Calculated properties

crystal & space group & system & theory & remark & result & measured \\
\hline
SiGe & Iba2 & (100) surface, 6.8 Å film, hydrogen-capped & revPBE & - & E_vac − E_CBM 3.60 eV & - \\
NbSeTe & P3m1 & - & PBE+D3(BJ) & doubtful & mean density of states in a window of roughly ±0.4 eV centred on EF 0.751 states/eV per atom & - \\
TaMoS₄ & P-6m2 & rhenium incorporated on the molybdenum sublattice, 1-in-4 doping, with -1.2% equibiaxial strain parallel to (0001) & DFT-LDA & - & mean density of states in a window of roughly ±0.4 eV centred on EF 0.387 states/eV per atom & - \\
Nb₂AsP(010) surface & Imm2 & 3.4 Å thick & GGA-PBEsol & - & E_vac − E_CBM 4.86 eV & - \\
ferroelectric orthorhombic ZrO₂(100) surface & - & 5.3 Å thick & GGA-PBE & doubtful: the cells may differ in a second way, such as a distortion that only some of them made, so their differences needn't come from the stated change & surface formation energy 1.00 J/m2 & ZrO2 (monoclinic, P21/c): mean surface energy 2.9 J/m² (surface enthalpy, hydrated surface, averaged over facets, calorimetry on nanoparticles) \\
Mg₃BrCl₅ & - & nanosheet & r2SCAN+D3(BJ) & - & valence band maximum below the vacuum level 8.26 eV & - \\
In₅P₄As & R3m & - & PET-OMat-S (machine-learned potential) & - & B0 56 GPa & - \\
Pb₂SSe(11-20) surface & R-3m & 4.3 Å thick & GGA-PBEsol & doubtful: it includes the strain energy of another functional's geometry & surface formation energy 0.35 J/m2 & - \\
Mg₄AlSb(11-20) surface & R-3m & 4.7 Å thick & PET-MAD-S 1.6 (machine-learned potential) & - & surface formation energy 0.64 J/m2 & - \\
GaInO₃(0001) surface & R-3 & 18.8 Å thick & PBE+D4 & - & E_vac − E_CBM 4.41 eV & - \\
Ti₂MnCo(110) surface & P4/mmm & 8.3 Å thick & GGA-PBEsol & doubtful & surface formation energy 2.73 J/m2 & - \\
thortveitite-type Zn₂V₂O₇(110) surface & - & 10.1 Å thick & LDA+U & doubtful: it includes the strain energy of another functional's geometry & surface formation energy 0.81 J/m2 & - \\